Calculated properties

Compound & Symmetry & System & Method & Remark & Result & lab value \\
\hline
monoclinic ZrPtSSe3 & Pm & - & MS1 & doubtful & mean electron effective mass 0.46 m_e & - \\
cubic Pd-Ni-In compound PdNi4In & F-43m & Cu_Ni defect, 25% Cu substitution & SCAN & - & density of states within about 0.4 eV of the Fermi level 1.027 states/eV per atom & - \\
hexagonal Pd-Au-Ga compound Pd3Au3Ga2(10-10) surface & P-62m & 6.1 Å thin film & hybrid DFT (HSE06) & doubtful: the k-mesh, or the interpolation on it, may be too coarse & work function 4.83 eV & - \\
tetragonal Mg-Sc-Zn compound Mg4ScZn5 & P4/mmm & - & DFT (r2SCAN) & doubtful & density of states within about 0.2 eV of the Fermi level 0.369 states/eV per atom & - \\
tetragonal SrAcO2I & I4mm & Br_I defect, substituted fraction x = 1/5 & DFT-PBEsol & - & calculated widest gap near the Fermi level 2.986 eV; calculated gap between filled and empty levels 2.986 eV & - \\
orthorhombic ordered Ta0.5Nb0.5W7 & Cmmm & V_W[0] defect (site 3 of 6), supercell size: 32 atoms, reference: pure elements & DFT-PBEsol & - & formation energy 3.76 eV & - \\
orthorhombic Zr-Co compound Zr4Co(110) surface & Ibam & 10.9 Å thin film & DFT (r2SCAN) & - & density of states within about 0.2 eV of the Fermi level 0.988 states/eV per atom & - \\
trigonal Hf4ZrS8Te2 & P3m1 & V_Te[0] defect (next to 3 Zr), 45 atoms per supercell & rev-vdW-DF2 & - & density of states within about 0.4 eV of the Fermi level 0.295 states/eV per atom & - \\
trigonal Rh-Pt compound Rh7Pt2(0001) surface & P-31m & 6.6 Å thin film & PBEsol+DMFT & - & largest lasting moment of a d shell in the paramagnet 0.254 μB; largest instantaneous moment of a d shell 1.340 μB; mass enhancement of the quasiparticles 1.288 & - \\
monoclinic InAlTe3 (indium aluminum telluride) & Cc & - & TASK & doubtful & hole mass (harmonic mean over directions) 1.099 m_e & - \\
orthorhombic Zr3AlN (zirconium aluminum nitride) & Cmcm & - & optB86b-vdW & - & density of states within about 0.4 eV of the Fermi level 0.624 states/eV per atom & - \\
La3AlO & Cmcm & - & TM & - & density of states within about 0.4 eV of the Fermi level 0.878 states/eV per atom & - \\
monoclinic ZrSn3Se8 (zirconium tin selenide) & P2/m & isolated sheet, layer number N = 1 & r²SCAN+D3(BJ) & - & calculated band gap 0.38 eV & - \\
Ca2RhAl3 & P63/mmc & - & DFT-PBEsol & - & lowest optical phonon at the zone centre (negative if imaginary) 108.1 cm⁻¹ & - \\
monoclinic Ag-Cu compound Ag4Cu3(001) surface & C2/m & 7.5 Å thin film & vdW-DF-cx & - & work function 4.10 eV & - \\
tetragonal Y-Ir-Zn compound Y5IrZn4(110) surface & P4/mmm & 7.4 Å thin film & DFT-PBEsol & - & work function 3.59 eV & - \\
high-pressure clinoenstatite (MgSiO3) & - & C_O defect (4-fold site), 8.33% C substitution & DFT-PBEsol & - & net spin moment of the cell 2 μB; largest spin moment on one atom 0.932 μB & - \\
hexagonal Hf-Ru-Al compound Hf6RuAl2 & P-62m & V_Al[0] defect, 27 atoms per supercell & HISS & - & density of states within about 0.4 eV of the Fermi level 0.700 states/eV per atom & - \\
RaSr2S3 & P-3m1 & neutral S vacancy (next to 6 Sr), 24-atom cell & r²SCAN+D3(BJ) & - & calculated widest gap near the Fermi level 2.357 eV; calculated gap between filled and empty levels 0.066 eV & - \\
orthorhombic Zr2ZnN (zirconium zinc nitride) & Cmcm & - & HISS & - & density of states within about 0.2 eV of the Fermi level 0.328 states/eV per atom & - \\
cubic NaSrAs (sodium strontium arsenide) & F-43m & Li_i[0] defect, supercell size: 24 atoms, reference: pure elements & hybrid DFT (HSE06) & doubtful: it includes the strain energy of another functional's geometry & formation energy 0.98 eV & - \\
2H-SiC & - & - & hybrid DFT (HSE06) & - & calculated widest gap near the Fermi level 3.181 eV; calculated gap between filled and empty levels 3.181 eV & band gap = 3.2 eV (2H) \\
hexagonal Zr-Rh-Ga compound ZrRhGa(10-10) surface & P-62m & 6.2 Å thin film & DFT (r2SCAN) & - & density of states within about 0.2 eV of the Fermi level 0.986 states/eV per atom & - \\
tetragonal Be4B (beryllium boride) & P4/nmm & - & DFT (r2SCAN) & - & density of states within about 0.4 eV of the Fermi level 0.079 states/eV per atom & - \\
Bi3Sb5O4S8 & Imm2 & - & r²SCAN+D3(BJ) & doubtful: the gap is so narrow that the bands may be inverted & hole mass (harmonic mean over directions) 0.090 m_e & - \\
cubic InNiSb (indium nickel antimonide) & F-43m & Sb_Ni[0] defect, 24 atoms per supercell & DFT (r2SCAN) & doubtful & density of states within about 0.4 eV of the Fermi level 0.422 states/eV per atom & - \\
trigonal Nb3MoAl2C2 (niobium molybdenum aluminum carbide) & P3m1 & Ta_Nb defect (site 1 of 3), substituted fraction x = 1/12 & DFT (r2SCAN) & - & substitution energy 0.00 eV & - \\
tetragonal Mg-In-Sn-Bi compound MgInSnBi(110) surface & P4mm & 9.7 Å thin film & hybrid DFT (HSE06) & doubtful & density of states within about 0.2 eV of the Fermi level 0.325 states/eV per atom & - \\
tetragonal Sc2Ge (scandium germanide) & P4/nmm & Sn_Ge defect, substituted fraction x = 1/8 & PET-OMat-S (machine-learned potential) & - & substitution energy 0.44 eV & - \\
MgZnSn & Cmc21 & - & HISS & doubtful & density of states within about 0.4 eV of the Fermi level 0.175 states/eV per atom & - \\
VPO5 & P4/nmm & - & DFT-PBEsol & - & formation energy -2.33 eV/atom & VPO5 (phase not stated): formation enthalpy = -1658.5 kJ/mol (298 K) \\
rhombohedral Sc-Ir-Ga compound ScIr2Ga4 & R-3m & - & PET-MAD-S 1.6 (machine-learned potential) & - & elastic constant C44 28.26 GPa; Poisson's ratio (Hill average) 0.372; longitudinal speed of sound in a polycrystal 4.179 km/s; transverse speed of sound in a polycrystal 1.889 km/s; elastic Debye temperature 250.7 K & - \\